Computed values

r2SCAN gives CaGeO₃ (space group R3̄, #148) a density of 4.61 g/cm³, an energy above competing phases of 83 meV/atom and a cohesive energy of 5.35 eV/atom. Experimentally, CaGeO3 (perovskite, Pnma) has a density of 5.17 g/cm³.
r2SCAN gives Nb₂KRbO₆ (space group P4mm, #99) a density of 5.05 g/cm³, an energy above competing phases of 19 meV/atom and a cohesive energy of 5.88 eV/atom.
r2SCAN gives Y2MgNSe2F (space group P-1) a density of 4.93 g/cm³, an energy above competing phases of 27 meV/atom and a cohesive energy of 5.32 eV/atom.
r²SCAN+D4 gives CuYI₄ (space group P4/nbm, #125) a density of 5.35 g/cm³ and an energy above competing phases of 123 meV/atom.
r2SCAN gives HfMgAs₂ (space group R3̄m, #166) a density of 7.16 g/cm³, an energy above competing phases of -4 meV/atom, a cohesive energy of 4.40 eV/atom and a states at Fermi level of 0.15 per eV per atom.
r2SCAN gives PdY₂ (space group I4/mmm, #139) a density of 6.23 g/cm³, an energy above competing phases of 66 meV/atom, a cohesive energy of 4.67 eV/atom and a states at Fermi level of 0.65 per eV per atom.
r2SCAN predicts that Bi₂Ta₉N₄ (space group P3̄, #147) has a density of 13.51 g/cm³, a cohesive energy of 7.08 eV/atom and a states at Fermi level of 0.353 per eV per atom.
r2SCAN gives PdRu (space group R3̄m, #166) a density of 12.12 g/cm³, a cohesive energy of 5.13 eV/atom and a states at Fermi level of 0.872 per eV per atom.
r²SCAN+rVV10 gives Sn₂Ag₂CaCl₈ (space group Pnn2, #34) a density of 3.70 g/cm³, an energy above competing phases of 58 meV/atom and a cohesive energy of 3.36 eV/atom.
r2SCAN gives Ti2Nb2Pt5 (space group I4mm) a density of 14.79 g/cm³, an energy above competing phases of 73 meV/atom, a cohesive energy of 6.41 eV/atom and a states at Fermi level of 0.69 per eV per atom.
r2SCAN gives In₂AgRbO₄ (space group P6̄m2, #187) a density of 6.68 g/cm³, an energy above competing phases of -1 meV/atom and a cohesive energy of 3.95 eV/atom.
r2SCAN gives ZrSc₃As₄ (space group Pm3̄m, #221) a density of 5.35 g/cm³, an energy above competing phases of 3 meV/atom, a cohesive energy of 5.19 eV/atom and a states at Fermi level of 0.23 per eV per atom.